Simulation summary

compound	symmetry	case	theory	remark	result	measured
titanium dioxide	Fd-3m, no. 227	+2.25% (001) biaxial strain	DFT-LDA	without LO-TO splitting	ω_max(Γ) 996 cm-1	unstrained TiO2 (rutile, P42/mnm): highest zone-centre phonon = 826 cm⁻¹ (single crystal, B2g mode)
zinc metasilicate	Imm2, no. 44	-1.2% (100) biaxial strain	GGA-PBEsol	-	calculated energy gap 2.77 eV	-
PtV2O6	Cmmm, no. 65	-	r²SCAN	-	calculated band gap on the k-point mesh, which may exceed the true gap (0 if below 0.1 eV) 0.90 eV	-
tetragonal ZrOS	P4/nmm	-0.75% biaxial strain in the (001) plane	GGA-PBEsol	-	average electron effective mass 0.42 m_e	-